First-principles data

compound & symmetry & method & remark & enthalpy of mixing ΔH_mix from the P-3m1 end members Ti2C and Ta2C [meV/atom] \\
\hline
Ta5Ti3C4 (tantalum titanium carbide) & Cm, no. 8 & GGA-PBEsol & doubtful: the cell and its end members may not have kept one structure & 5.773 \\